* gas-phase reaction Ti(CF3)(NMe2)3 → Ti(NMe2)3 + CF3: ωB97M-V//PBE0-D3(BJ) bond dissociation enthalpy at 298 K 301.4 kJ/mol, Gibbs energy of reaction at 298 K and 1 bar 246 kJ/mol, Gibbs energy of reaction at 500 K and 1 bar 207 kJ/mol, Gibbs energy of reaction at 700 K and 1 bar 170 kJ/mol